DFT results

1. reaction Ir(cod)(Cp)* → Ir(cyclo[CCH2CH2CHCHCH2CH2CH])(Cp)* + H* on Ir(211) precovered with 1.6 (Cp) per nm², 1.82 nm² cell, cod: 1,5-cyclooctadiene: RPBE//rev-vdW-DF2 (remark: an adsorbate's ring lies on the surface, and has nearly left its metal; the barrier may be far too high, as the path may not begin at the reactant's lowest pose; the reactant is unbound in this method, so this means little) barrier height from the adsorbed reactant to the transition state 0.89 eV
2. reaction RhCp(CO)2* → Rh(cyclo[CCHCHCHCH])(CO)2* + H* on Rh(100): rev-vdW-DF2 (remark: this method missed its lab check; an adsorbate's ring lies on the surface, and has nearly left its metal) barrier height from the adsorbed reactant to the transition state 0.50 eV